Calculated properties

With PBEsol, we obtain for In2GaAl3N6 (indium gallium aluminum nitride) in Cm (-1.5% (001) biaxial strain) a volume of 12 A^3/atom.